[r2SCAN] TiAl3-type TaPd3, (112) face: surface energy per unit area = 2.02 J m⁻²
[r2SCAN+rVV10] YCu2Ga3 (P6/mmm): total magnetic moment per atom = 0.00 μB per atom